First-principles data

Task: estimate the OFR2 result for Au2Sb (Fm-3m).
Answer: formation energy 0.1 eV per atom

Q: What does DFT-PBEsol give for Ag4BrCl3 (Amm2)?
A: The formation energy is -0.4 eV per atom.

Q: What does rev-vdW-DF2 give for TiNb2WN4 (Pmm2)?
A: The formation energy is -1.3 eV per atom.

Q: What does RPA@r2SCAN give for TiNbC2 (R3m)?
A: The formation energy is -0.6 eV per atom.

Task: estimate the DFT-r2SCAN result for Cd2SiS4 (I-42m).
Answer: formation energy -0.8 eV per atom

Task: estimate the DFT-r2SCAN result for Sn4AsSbBr2 (P2/m).
Answer: formation energy -0.3 eV per atom

Task: estimate the TPSS result for Ag3PSe4 (P-43m).
Answer: formation energy 0.0 eV per atom

Q: What does optB88-vdW give for La2S2Te (Immm)?
A: The formation energy is -2.1 eV per atom.

Q: What does DFT-PBEsol give for LaZnInGa2 (Imm2)?
A: The formation energy is -0.5 eV per atom.

Task: estimate the PET-OMAD-S (machine-learned potential) result for W2Mo4RuCu (Pmmm).
Answer: formation energy 0.1 eV per atom

Q: What does DFT-r2SCAN give for Sc3Zn2Ga (P-3m1)?
A: The formation energy is -0.5 eV per atom.

Task: estimate the PET-MAD-S 1.6 (machine-learned potential) result for SrCa3Cu2 (P4mm).
Answer: formation energy 0.0 eV per atom

Q: What does DFT (LDA) give for K2Na2SnO4 (C2/m)?
A: The formation energy is -1.8 eV per atom.

Task: estimate the DFT-PBEsol result for Sn3PbSi (R3m).
Answer: formation energy 0.2 eV per atom

Task: estimate the DFT-HSE06 result for Sc2Fe3Ir (R-3m) (remark: doubtful).
Answer: formation energy -0.5 eV per atom

Task: estimate the TPSS result for Hf2PtNiGe2 (R3m).
Answer: formation energy -0.8 eV per atom

Q: What does r2SCAN-L give for CsAgPtF6 (P312)?
A: The formation energy is -1.8 eV per atom.

Q: What does DFT-PBEsol give for Cd5BeS4Se2 (Pmm2)?
A: The formation energy is -0.6 eV per atom.

Task: estimate the TPSS result for BaSrIrNiO6 (F-43m) (remark: doubtful: it includes the strain energy of another functional's geometry).
Answer: formation energy -1.6 eV per atom

Task: estimate the DFT-PBEsol result for Li2CaCl2Br2 (Cmmm).
Answer: formation energy -2.0 eV per atom

Q: What does optB86b-vdW give for NiCuAl2 (Cm) (remark: doubtful: it includes the strain energy of another functional's geometry)?
A: The formation energy is -0.4 eV per atom.

Q: What does DFT-PBEsol give for RuAg (P3m1)?
A: The formation energy is 0.3 eV per atom.

Task: estimate the rSCAN result for HgSnBiAs (I212121) (remark: doubtful: it includes the strain energy of another functional's geometry).
Answer: formation energy 0.1 eV per atom

Q: What does DFT-HSE06 give for CaPdPtGe2 (I-4m2) (remark: doubtful: it includes the strain energy of another functional's geometry)?
A: The formation energy is -0.8 eV per atom.